Computed values

AmCr2LaO6 (space group Pmc2_1, orthorhombic); r2SCAN+U; calculated bandgap 0.62 eV
GeLa6Zn (space group I4/mmm, tetragonal); r2SCAN; ε_2^inter(3 eV) 11; ε_2^inter(5 eV) 4.5
NSeTi3 (space group Cmcm, orthorhombic); r2SCAN; unscreened free-electron (Drude) plasma energy 3.30 eV; smallest eigenvalue of the unscreened plasma frequency tensor 2.73 eV; lowest-energy plasmon 20.65 eV; −ε′/ε″ (633 nm) 0.11; opaque-surface solar absorptance α_sol 41 %; fraction of daylight transmitted by a 10-nm-thick film 24 %
C11H14N2OS (space group P-1, triclinic); r2SCAN+rVV10; energy above the convex hull 134 meV per atom; cohesive energy E_c 4.75 eV atom⁻¹; density ρ 1.41 g/cm³
As2CrLa2O2Pd (space group P-4m2, tetragonal); r2SCAN; volume per atom 18.7 Å³/atom
Ge2Ni6Y3 (space group Im-3m, cubic); r2SCAN; principal component of the electric field gradient at the germanium site -2.13 ×10²¹ V/m²; electric field gradient asymmetry η at the germanium nucleus 0.00; Ge quadrupolar coupling magnitude 10.1 MHz; highest nuclear quadrupole resonance frequency of germanium 1.68 MHz
Au5InSc6 (space group Immm, orthorhombic); r2SCAN; R at λ = 450 nm 37 %; R at λ = 550 nm 34 %; R at λ = 633 nm 42 %; R at λ = 650 nm 43 %
CeIr2B2C (space group I4/mmm); r2SCAN; average QTAIM charge of Ce 1.77 e; average QTAIM charge of Ir -0.62 e; average QTAIM charge of B 0.85 e; average QTAIM charge of C -2.23 e